First-principles data

La3Pb7 (space group Cmmm), (100) surface, 9.5 Å film by PBEsol -> mean NN distance 3.266 angstrom, geometric slab thickness excluding atomic radii 7.760 angstrom, shortest interatomic distance d_min 3.109 angstrom
titanium palladium silicide TiPdSi₂ (space group #11), (010) face, 3.5 Å thick film by PBEsol -> mean NN distance 2.452 angstrom, geometric slab thickness excluding atomic radii 2.174 angstrom, shortest interatomic distance d_min 2.314 angstrom
2H-zinc monoselenide(112̄0) slab, 8.1 Å thick film by r2SCAN -> mean NN distance 2.394 angstrom, geometric slab thickness excluding atomic radii 6.310 angstrom, shortest interatomic distance d_min 2.370 angstrom
Ga₃Te₂Se (space group #8), sheet, 1 monolayer by PBE+D3(BJ) -> mean NN distance 2.521 angstrom, vertical height h between the lowest and highest atoms 5.548 angstrom, unit-cell edge length a 4.002 angstrom, b 23.04 angstrom
platinum digermanide(010) slab (space group #58), 15.5 Å thick film by PBEsol -> mean NN distance 2.481 angstrom, geometric slab thickness excluding atomic radii 13.83 angstrom, shortest interatomic distance d_min 2.445 angstrom
zirconium titanium silicide ZrTiSi₄ (space group #12), (110) face, 3.5 Å thick film by PBEsol -> mean NN distance 2.434 angstrom, geometric slab thickness excluding atomic radii 2.616 angstrom, shortest interatomic distance d_min 2.334 angstrom
rubidium gold sulfide RbAuS (space group #63), (100) face, 6.6 Å thick film by PBEsol -> mean NN distance 2.624 angstrom, geometric slab thickness excluding atomic radii 3.498 angstrom, shortest interatomic distance d_min 2.310 angstrom
zirconium niobium nitride Zr₂NbN₃ (space group #164), (101̄0) face, 5.5 Å thick film by PBEsol -> mean NN distance 2.075 angstrom, geometric slab thickness excluding atomic radii 4.287 angstrom, shortest interatomic distance d_min 1.949 angstrom
hafnium zirconate, (010) film, ~10 Å thick, indexed on the ordered crystal's axes, outermost O replaced by Se by PBE -> mean NN distance 2.216 angstrom, vertical height h between the lowest and highest atoms 10.36 angstrom, nearest-neighbor distance between a substituted site and the rest of the film 2.841 angstrom
Si₉C(100) slab (space group #44), 7.3 Å thick film by PBEsol -> mean NN distance 2.138 angstrom, geometric slab thickness excluding atomic radii 6.511 angstrom, shortest interatomic distance d_min 1.810 angstrom
TlI (space group Fm-3m), (001) surface, 7.1 Å film by PBE -> mean NN distance 3.326 angstrom, geometric slab thickness excluding atomic radii 3.343 angstrom, shortest interatomic distance d_min 3.326 angstrom
Nb2CO (space group P-6m2), (11-20) surface, 4.5 Å film by PBE -> mean NN distance 2.131 angstrom, geometric slab thickness excluding atomic radii 2.796 angstrom, shortest interatomic distance d_min 2.074 angstrom
W-Re compound W₃Re (space group #166), (0001) face, 5.4 Å thick film by PBEsol -> mean NN distance 2.559 angstrom, geometric slab thickness excluding atomic radii 3.893 angstrom, shortest interatomic distance d_min 2.532 angstrom
TaRuNiAl (space group P4mm), (110) surface, 8.6 Å film by PBE -> mean NN distance 2.538 angstrom, geometric slab thickness excluding atomic radii 6.789 angstrom, shortest interatomic distance d_min 2.473 angstrom
Zn₅S₄Se(010) slab (space group #8), 7.7 Å thick film by PBEsol -> mean NN distance 2.281 angstrom, geometric slab thickness excluding atomic radii 6.339 angstrom, shortest interatomic distance d_min 2.249 angstrom
lanthanum zinc indium arsenide LaZn₂InAs (space group #129), (100) face, 9.4 Å thick film by PBE -> mean NN distance 2.759 angstrom, geometric slab thickness excluding atomic radii 7.583 angstrom, shortest interatomic distance d_min 2.562 angstrom
GaAlSb2 (space group P3m1), (11-20) surface, 4.4 Å film by PBE -> mean NN distance 2.642 angstrom, geometric slab thickness excluding atomic radii 2.767 angstrom, shortest interatomic distance d_min 2.635 angstrom
B1 scandium(III) nitride(001) slab, 8.9 Å thick film by PBEsol -> mean NN distance 2.175 angstrom, geometric slab thickness excluding atomic radii 6.609 angstrom, shortest interatomic distance d_min 2.164 angstrom
nickel gallium antimonide Ni₂GaSb (space group #31), (100) face, 3.7 Å thick film by PBEsol -> mean NN distance 2.394 angstrom, geometric slab thickness excluding atomic radii 2.994 angstrom, shortest interatomic distance d_min 2.360 angstrom
Ni2In3 (space group P-3m1), (10-10) surface, 3.8 Å film by PBEsol -> mean NN distance 2.479 angstrom, geometric slab thickness excluding atomic radii 2.802 angstrom, shortest interatomic distance d_min 2.397 angstrom
PdPtS2 (space group P2/m), (100) surface, 21.4 Å film by PBE -> mean NN distance 2.318 angstrom, geometric slab thickness excluding atomic radii 19.73 angstrom, shortest interatomic distance d_min 2.266 angstrom
C2GeSi5 (space group Cm), (010) surface, 7.1 Å film by PBE -> mean NN distance 1.893 angstrom, geometric slab thickness excluding atomic radii 5.962 angstrom, shortest interatomic distance d_min 1.536 angstrom
Pt2Mo-type VNi2 (space group Immm), (001) surface, 18.8 Å film by PBEsol -> mean NN distance 2.477 angstrom, geometric slab thickness excluding atomic radii 17.40 angstrom, shortest interatomic distance d_min 2.469 angstrom
dichromium carbide(101̄0) slab (space group #164), 7.3 Å thick film by PBEsol (remark: doubtful) -> mean NN distance 1.917 angstrom, geometric slab thickness excluding atomic radii 5.746 angstrom, shortest interatomic distance d_min 1.884 angstrom